First-principles data

* amorphous In-Zn oxide (In:Zn = 1:3), Zn atom (bonded to 4 O; 3.13 Å from the defect) at interstitial H (charge -1; as H on metal; nearest metals Zn at 1.5 Å, Zn at 1.8 Å, Zn at 2.1 Å, Zn at 2.7 Å and Zn at 3.1 Å): LAK on r²SCAN geometries (remark: such values missed their lab check; a learned potential made the glass; usually not the lowest form at this charge) QCC C_Q for Zn-67 -15.3 MHz
* amorphous Ga-Zn-O with Ga:Zn = 1:2, Zn atom (bonded to 4 O at 1.90 to 2.10 Å), sample 7, generated by quenching, no defect introduced: r2SCAN meta-GGA (remark: such values missed their lab check; a learned potential made the glass; the sign means little, as η is near 1) QCC C_Q for Zn-67 19.1 MHz, electric-field-gradient (EFG) asymmetry η 1
* amorphous In-Ga-Zn oxide (In:Ga:Zn = 1:3:6), Zn atom (bonded to 4 O at 1.92 to 2.05 Å) (the higher in coupling of 2 such), defect-free, quenched sample 7: r2SCAN meta-GGA (remark: such values missed their lab check; a learned potential made the glass) QCC C_Q for Zn-67 27.5 MHz, electric-field-gradient (EFG) asymmetry η 0.45
* amorphous In-Zn-O with In:Zn = 1:5, Zn atom (bonded to 4 O; 2.91 Å from the defect) at an O vacancy holding two H (charge 0; as two H on metals; the missing O was bonded to 2 In and 2 Zn; nearest metals Zn at 2.1 Å, Zn at 2.1 Å, In at 2.2 Å, In at 2.8 Å and Zn at 3.2 Å): LAK on r²SCAN geometries (remark: such values missed their lab check; a learned potential made the glass) QCC C_Q for Zn-67 15.3 MHz
* amorphous In-Ga-Zn oxide (In:Ga:Zn = 2:1:3), Zn atom (with a share of the trapped electrons; neighbours O at 1.92, 2.02 and 2.05 Å; nearest metal In at 2.55 Å; 6.4 Å from the defect) at an O vacancy holding one H (charge -1; as H on metal; the missing O was bonded to 3 In and 1 Zn; nearest metals In at 2.0 Å, Zn at 2.4 Å, In at 2.4 Å, In at 2.5 Å and Zn at 2.9 Å): HSE06 on r²SCAN geometries (remark: such values missed their lab check; a learned potential made the glass; metals trap two of the electrons, and in HSE06 such forms are almost never as stable as charge +1; includes a lasting rearrangement of the glass; the sign means little, as η is near 1) QCC C_Q for Zn-67 -20.6 MHz, electric-field-gradient (EFG) asymmetry η 0.98
* amorphous Ga-Zn oxide (Ga:Zn = 1:1), Zn atom (bonded to 3 O; 2.37 Å from the defect) at interstitial H (charge -1; as a hydroxyl; nearest metals Zn at 2.4 Å, Zn at 2.5 Å, Ga at 2.6 Å, Zn at 2.7 Å and Ga at 2.9 Å): LAK on r²SCAN geometries (remark: such values missed their lab check; a learned potential made the glass; metals trap two of the electrons) QCC C_Q for Zn-67 47.8 MHz
* amorphous In-Ga-Zn oxide (In:Ga:Zn = 3:1:1), Zn atom (bonded to 3 O; to 4 O without the defect; 3.50 Å from the defect) at an O vacancy with one H 3.9 Å away (charge -1; as H on metal; the missing O was bonded to 2 In and 1 Zn; the metals nearest to the vacant site are Ga at 1.1 Å, Zn at 1.8 Å, Zn at 2.0 Å, In at 3.3 Å and Zn at 3.4 Å): HSE06 on r²SCAN geometries (remark: such values missed their lab check; a learned potential made the glass; it may ionize in a larger cell; metals trap two of the electrons, and in HSE06 such forms are almost never as stable as charge +1) QCC C_Q for Zn-67 50.3 MHz
* amorphous Ga-Zn-O with Ga:Zn = 1:5, Zn atom (bonded to 4 O; 3.77 Å from the defect) at interstitial H (charge -1; as H on metal; nearest metals Zn at 1.6 Å, Zn at 1.8 Å, Zn at 3.0 Å, Zn at 3.0 Å and Zn at 3.2 Å): LAK on r²SCAN geometries (remark: such values missed their lab check; a learned potential made the glass; usually not the lowest form at this charge) QCC C_Q for Zn-67 -16.7 MHz